DFT-r2SCAN gives stannite CdCu2GeSe4 [I-42m, tetragonal] (elements: metals) a lowest antisite pair formation energy of 0.30 eV. DFT-r2SCAN predicts that ScPd5Sn [P4/mmm] has a lowest antisite pair formation energy of 1.66 eV.